First-principles data

| crystal | system | method | remark | log10 of the reverse rate coefficient in s⁻¹ per surface site at 300 °C, for unit coverages of the reacting species |
|---|---|---|---|---|
| reaction HCOOH* → HCO* + OH* on Ru(0001) precovered with 1.3 dmpd per nm² | 1.59 nm² cell, dmpd: 2,4-dimethylpentadienyl | harmonic transition-state theory on r²SCAN+rVV10//rev-vdW-DF2 | the same calculation in rev-vdW-DF2 missed its lab check on clean surfaces' barriers; an adsorbed state may be short-lived | 5.0 |